The (100) surface of Ta6CrRu [I4/mmm] (11.2 Å film) was studied in PBEsol, where its density of states within about 0.2 eV of the Fermi level equals 0.930 states/eV per atom.
Within r2SCAN, Sc2ZnN [Cmcm] is found to have a density of states within about 0.2 eV of the Fermi level of 0.444 states/eV per atom.
The (110) surface of RhAl4Ge [I41/amd] (8.4 Å film) was studied in PBEsol, where its density of states within about 0.2 eV of the Fermi level equals 0.315 states/eV per atom.
A (100) slab of Nb2CN [No. 44] (4.5 Å film) was studied in r2SCAN, where its density of states within about 0.2 eV of the Fermi level equals 0.666 states/eV per atom.
Within HSE06, the (110) surface of MgSc3Ir2 [P4/mmm] (6.6 Å film) (remark: doubtful) is found to have a density of states within about 0.2 eV of the Fermi level of 0.748 states/eV per atom.
A (100) slab of BaZn2Bi2 [No. 139] (7.5 Å film) was studied in HSE06 (remark: doubtful), where its density of states within about 0.2 eV of the Fermi level equals 0.279 states/eV per atom.
Within PBEsol, a (100) slab of CoPd2 [No. 12] (4.8 Å film) is found to have a density of states within about 0.2 eV of the Fermi level of 1.054 states/eV per atom, a spin polarisation near the Fermi level of -61.47 % and a largest spin moment on one atom of 2.083 μB.
A (10-10) slab of Zr3Ir2PdAl3 [No. 189] (18.5 Å film) was studied in PBEsol, where its density of states within about 0.2 eV of the Fermi level equals 0.616 states/eV per atom.
A (110) slab of Sc5RhGa4 [No. 123] (9.3 Å film) was studied in r2SCAN-L, where its density of states within about 0.2 eV of the Fermi level equals 0.747 states/eV per atom.
Within PBEsol, a (100) slab of HfVGa [No. 129] (7.4 Å film) is found to have a density of states within about 0.2 eV of the Fermi level of 1.103 states/eV per atom.
A (11-20) slab of RuAgCu2 [No. 156] (4.0 Å film) was studied in PBEsol, where its density of states within about 0.2 eV of the Fermi level equals 0.742 states/eV per atom, its spin polarisation near the Fermi level equals 8.65 % and its largest spin moment on one atom equals 0.860 μB.
A (010) slab of V4Pd [No. 69] (6.4 Å film) was studied in PBEsol, where its density of states within about 0.2 eV of the Fermi level equals 1.115 states/eV per atom.
A (100) slab of TaTi2Si3 [No. 10] (11.2 Å film) was studied in HSE06 (remark: doubtful), where its density of states within about 0.2 eV of the Fermi level equals 0.404 states/eV per atom.
A film with its surfaces parallel to the (11-20) planes of CaNiSi2 (about 8 Å thick (on the ordered crystal's own axes)) was studied in PBEsol, where its density of states within about 0.2 eV of the Fermi level equals 0.421 states/eV per atom.
Zr4AlC2Sb [No. 187] was studied in r2SCAN, where its density of states within about 0.2 eV of the Fermi level equals 0.358 states/eV per atom.
Within PBEsol, a (100) slab of MgNi6In5 [No. 12] (13.1 Å film) is found to have a density of states within about 0.2 eV of the Fermi level of 0.602 states/eV per atom.
Within LDA, the (11-20) surface of Ir3Zn [P-6m2] (8.2 Å film) is found to have a density of states within about 0.2 eV of the Fermi level of 1.090 states/eV per atom.
Within r2SCAN+SOC, Fe5Si [P-3m1] is found to have a density of states within about 0.2 eV of the Fermi level of 0.701 states/eV per atom, a largest spin moment on one atom of 2.565 μB and a largest orbital moment on one atom, in size of 0.051 μB.
The (11-20) surface of YHfPt4Ga2 [P-6m2] (10.7 Å film) was studied in HISS, where its density of states within about 0.2 eV of the Fermi level equals 0.465 states/eV per atom.
A (100) slab of Hf2CrSi2 [No. 127] (9.6 Å film) was studied in HSE06, where its density of states within about 0.2 eV of the Fermi level equals 0.364 states/eV per atom, its spin polarisation near the Fermi level equals -13.92 % and its largest spin moment on one atom equals 3.423 μB.
Within r2SCAN, a (010) slab of TiWNi2Si2 [No. 11] (7.2 Å film) is found to have a density of states within about 0.2 eV of the Fermi level of 0.798 states/eV per atom.
Within HSE12s, a (010) slab of Zr2ZnAl [No. 38] (8.4 Å film) is found to have a density of states within about 0.2 eV of the Fermi level of 0.854 states/eV per atom.
The (11-20) surface of BaPdInGa [R3m] (8.9 Å film) was studied in optB88-vdW (remark: doubtful), where its density of states within about 0.2 eV of the Fermi level equals 0.586 states/eV per atom.
Mg4NiAu2 [No. 166] was studied in r2SCAN+rVV10, where its density of states within about 0.2 eV of the Fermi level equals 0.337 states/eV per atom.